{"formula": "La4SOSe4", "sg": "Amm2", "xc": "SevenNet-l3i5+D3(BJ) (machine-learned potential)", "remark": "doubtful: the cell and its end members may not have kept one structure", "excess enthalpy over a mechanical mixture of Cmcm La2SSe2 and Cmcm La2OSe2 [meV atom⁻¹]": -19.12}